First-principles data

* polar orthorhombic hafnium(IV) oxide in No. 29, (N_O–La_Hf) defect complex, charge +1, at a 3-fold site of O, C1 symmetry: DFT-r2SCAN N-O bond distance at the defect site 1.394 Å, net spin magnetic moment 1 μ_B